Calculated properties

optB86b-vdW predicts that a bilayer of H-WSeTe (Se-W-Te from the bottom) in AbA AbA stacking (sites lettered from the bottom, anions in capitals) (remark: not checked against measurements) has a potential step ΔV (upper minus lower vacuum) of 1272.3 mV.